crystal & symmetry & system & functional & remark & result \\
\hline
alpha-quartz O$_2$Si & P3$_2$21 & substitutional N impurity at the O site (N$_{\mathrm{O}}$), in the q = -1 charge state & r²SCAN & - & mean Bader charge per atom for 2 Si atoms lying 1.6 Å from the defect center 3.17 e; mean Bader charge per atom for 2 O atoms lying 2.7 Å from the defect center -1.62 e; mean Bader charge per atom for 4 O atoms lying 2.8 Å from the defect center -1.62 e; mean Bader charge per atom for 2 O atoms lying 3.2 Å from the defect center -1.62 e; mean Bader charge per atom for 2 Si atoms lying 3.4 Å from the defect center 3.23 e; mean Bader charge per atom for 2 O atoms lying 3.4 Å from the defect center -1.62 e \\
silicon (100) surface (2×1) whose dimers each carry one hydrogen atom and one OH group, with all the groups on the same side of the row & - & surface Si atom (bonded to H and 2 Si, and to F of the adsorbate; 1.5 Å below the adsorbate-free surface's top heavy atom) beside reacted SF6 (split into F4S (with no bond to the surface) and 2 × F (on Si)), surface coverage 0.85 nm⁻² & r²SCAN on r²SCAN+rVV10 geometries & other products may be lower & initial-state Bader charge of Si (no core hole) 1.35 e; Si Bader charge (core-hole state, incl. hole charge) 0.50 e \\